| Compound | Symmetry | System | Functional | Remark | Result |
|---|---|---|---|---|---|
| one Co atom on free-standing monolayer h-BN with a single B vacancy whose 3 rim atoms are replaced by O | - | - | rev-vdW-DF2 on r2SCAN+rVV10 geometries | not checked against measurements; assumes that the spin changes freely | out-of-plane migration barrier through the layer from the landing site 1.29 eV |
| Zn adatom on free-standing 1L 1H-WS₂ with one top-face S atom exchanged for O | - | at the transition state for passing through | r2SCAN+rVV10 | - | height above the mid-plane of the sheet 0.67 Å; electrons lost by Zn according to Bader charge analysis 0.74 e; site-projected moment of Zn (Hirshfeld scheme) 0.00 Bohr magnetons; net magnetic moment (spin) 0 Bohr magnetons; shortest Zn-O distance 1.84 Å; shortest Zn-S distance 2.24 Å |
| surface reaction CHCHCHCHCHCH* + O* ⟶ CHCHCHCHCHC* + OH* on the Rh(111) slab | - | - | harmonic transition-state theory on optB88-vdW//rev-vdW-DF2 | the same calculation in rev-vdW-DF2 missed its lab check on barriers | 200 °C forward rate constant per site at unit coverages, log10(k/s⁻¹) -1.1; 300 °C forward rate constant per site at unit coverages, log10(k/s⁻¹) 1.5; 400 °C forward rate constant per site at unit coverages, log10(k/s⁻¹) 3.3; log10 of the reverse reaction rate per site in s⁻¹ at unit coverages and 300 °C 2.3 |
| stack of MoS2, WS2 and WS2 (bottom to top) in AbA BcB CaC stacking | - | sites lettered from the bottom, anions in capitals, strained to a common lattice | optB86b-vdW | not checked against measurements | computed Eg 1.01 eV |
| amorphous HfO₂ with 6.7×10¹⁴ OH/cm² | - | reaction O-H* + Ru(tmm)(CO)3 → O-Ru(CO)3(tmm·H)* (Ru(tmm)(CO)3 = tricarbonyl(trimethylenemethane)ruthenium) at a full inhibitor layer of (dimethylamino)trimethylsilane (bound by SiMe3(NMe2) + H* → SiC3H9* + C2H7N; 2.5 per nm²), 1.19 nm² cell, gas at 10 Pa | transition-state theory on HSE06-D3(BJ)//r2SCAN+rVV10 | not checked against measurements; from a constrained structure, not a true saddle; one patch of a glass that a learned potential made; the product can fall back, so it assumes a further step that takes 1 s; with estimated vibrations | log10 of the site-normalised net rate (s⁻¹) at 150 °C, parallel reactions not considered -22.0; log10 of the site-normalised net rate (s⁻¹) at 250 °C, parallel reactions not considered -20.5; log10 of the site-normalised net rate (s⁻¹) at 350 °C, parallel reactions not considered -19.6 |
| aluminum on the hafnium sublattice at the 90-degree head-to-tail (011) domain wall in Pca21-phase Hf₀.₅Zr₀.₅O₂ | - | a twin that exchanges b and c, by the operation (a,c,b), cations ordered in planes that alternate along a, charge -1, defect at (0, 0, 0) of the non-polar parent's cell, one defect per 75 Å² of wall | r2SCAN on r2SCAN+rVV10 geometries | not checked against measurements; the periodic cell distorts the wall's potential step; the wall slides freely from some places; uncorrected for its images' field, which can attract the wall | defect–domain-wall binding energy (positive = attractive) 0.258 eV |
| HfRhSi | Pnma | r2SCAN structure, axes b < a < c | r2SCAN + spin-orbit coupling + Boltzmann transport with a constant mean free path | the same calculation in r2SCAN missed its lab check; a component's sign depends on the scattering that is assumed | ordinary low-field Hall coefficient RH for B ∥ a at 295 K (negative for electrons) -0.632 ×10⁻¹⁰ m³/C; ordinary RH at 295 K (H ∥ b, low-field limit, negative if electron-like) 2.36 ×10⁻¹⁰ m³/C; low-field ordinary Hall coeff. (295 K, B ∥ c, n-type negative) 0.512 ×10⁻¹⁰ m³/C; orientationally averaged weak-field ordinary Hall coefficient at 295 K 0.746 ×10⁻¹⁰ m³/C |
| an isolated pair of neutral Ar and W atoms | - | lowest electronic state found, head-on collision, by centre-of-mass energy | scalar-relativistic Hartree-Fock | not checked against measurements | classical turning point at 300 eV 0.841 Å; classical turning point at 1000 eV 0.599 Å; classical turning point at 3000 eV 0.4241 Å |
| α-Al₂O₃ (0001) (hydroxylated, bridging OH: 15.3 nm⁻²) | - | P atom (in F4P; bonded to 4 F, and to O of the surface) of reacted PF5 (split into F4HOP (with OH from the slab, with no bond to the surface) and F (on Al)), coverage 0.73 per nm² | r2SCAN ΔSCF on r2SCAN+rVV10 geometries | not checked against measurements; other products may be lower | phosphorus 2p3/2 core-electron binding energy shift (ΔCEBE) from P bonded to 5 F in gaseous PF₅ -3.22 eV; initial-state P 2p3/2 chemical shift referenced to P bonded to 5 F atoms in the free PF₅ molecule -2.06 eV; screening contribution to the P 2p3/2 binding energy shift with respect to P bound to 5 F atoms in gaseous PF₅ -1.16 eV |
| SiMe4 adsorbed on hydroxylated rutile SnO2(110), with 4.7 terminal OH and 4.7 bridging OH per nm² | - | coverage 0.78 per nm², intact | rev-vdW-DF2//r2SCAN+rVV10 | not checked against measurements; depends on the slab's thickness | binding energy to the surface (negative if bound) -0.36 eV |
| gas-phase reaction ZrCl3(NMe2) → ZrHCl3 + MeN=CH2 | - | - | transition-state theory on ωB97M-V//PBE0-D3(BJ) | not checked against measurements; the saddle lies below the separated products | log10 k∞ (s⁻¹) at 200 °C -7.4; log10 k∞ (s⁻¹) at 300 °C -3.8; log10 k∞ (s⁻¹) at 400 °C -1.2 |
| hydrolytic cleavage of the Si–N bond of Si(OH)₂-NH in the cyclic silicon nitride cluster Si(OH)₂NH(SiH₂NH) by aqueous acid (H₃O⁺) | - | 3 further explicit waters, etchant at 1 mol/L, associative path | ωB97M-V/SMD//B3LYP-D4 | this method missed its lab check; the change with temperature is unreliable; ωB97M-V's Si-N barriers are far below those from measured etch rates | Gibbs free energy barrier at 80 °C (largest rise from the reactants or any preceding minimum) 15.1 kJ mol⁻¹; common logarithm of the transition-state theory (TST) rate per bond per second in 1 molar etchant at 80 °C 10.6; Gibbs free energy barrier at 160 °C (largest rise from the reactants or any preceding minimum) 28.7 kJ mol⁻¹; common logarithm of the transition-state theory (TST) rate per bond per second in 1 molar etchant at 160 °C 9.5 |